Computed values

neutral Ti–O bond hydrolysis in Ti(OH)₂F–OTi(OH)₃ (TiO₂ cluster model) in water (3 further explicit waters, in pure water, hydrolysis) was studied in ωB97M-V/C-PCM//B3LYP-D4 (remark: this method missed its lab check; the metal has fewer neighbors than in many solids, so may react far more easily than its film; the metal may hold too few waters; ωB97M-V's barriers on metals are below measured ones; forms with a further bridge, which can be much lower, were left out), where its overall free-energy barrier ΔG‡ (25 °C, largest climb from the reactants or any earlier minimum) equals 43.1 kJ/mol and its base-10 logarithm of the per-bond Eyring rate (s⁻¹) in neat water at 25 °C equals 5.2.